DFT results

Q: What does r²SCAN give for the Bi2Pd(110) surface [Fm-3m, #225] (9.5 Å film) (remark: doubtful)?
A: The density of states within about 0.2 eV of the Fermi energy is 0.522 states/eV per atom.

Task: estimate the LDA result for the (100) surface of NbPt3 [Pmmn] (9.1 Å film).
Answer: density of states within about 0.2 eV of the Fermi energy 0.647 states/eV per atom

Q: What does HSE give for the Pt2AgB(100) surface [P21/m, #11] (11.2 Å film)?
A: The density of states within about 0.2 eV of the Fermi energy is 0.243 states/eV per atom.

Q: What does GGA-PBEsol give for a (101)-oriented film of manganese(II) nitride (about 11 Å thick, with Co for the outermost Mn) (remark: doubtful)?
A: The density of states within about 0.2 eV of the Fermi energy is 0.793 states/eV per atom, the near-EF spin polarization is 7.06 % and the maximum local spin moment is 2.217 Bohr magnetons.

Q: What does r²SCAN give for the Sc2RuCo(110) surface [P4/mmm, #123] (8.8 Å film)?
A: The density of states within about 0.2 eV of the Fermi energy is 0.924 states/eV per atom.

Q: What does HSE give for the YPtNi(10-10) surface [P-62m, #189] (17.6 Å film)?
A: The density of states within about 0.2 eV of the Fermi energy is 0.428 states/eV per atom.

Task: estimate the SOGGA result for the Ir2PdNi(11-20) surface [R-3m, #166] (5.4 Å film).
Answer: density of states within about 0.2 eV of the Fermi energy 1.848 states/eV per atom

Task: estimate the r²SCAN result for the La2PdAl2(001) surface [C2/m, #12] (9.2 Å film).
Answer: density of states within about 0.2 eV of the Fermi energy 0.973 states/eV per atom

Task: estimate the HSE result for GeSiC2 [Ama2, #40].
Answer: density of states within about 0.2 eV of the Fermi energy 0.207 states/eV per atom

Task: estimate the HSE result for the Ti5TaRu6(001) surface [Immm, #71] (6.5 Å film) (remark: doubtful).
Answer: density of states within about 0.2 eV of the Fermi energy 0.502 states/eV per atom

Task: estimate the r²SCAN result for the NbPd4(100) surface [I4/m, #87] (6.2 Å film).
Answer: density of states within about 0.2 eV of the Fermi energy 0.855 states/eV per atom

Task: estimate the GGA-PBEsol result for the Pd4Te(110) surface [P-421c, #114] (3.8 Å film).
Answer: density of states within about 0.2 eV of the Fermi energy 1.212 states/eV per atom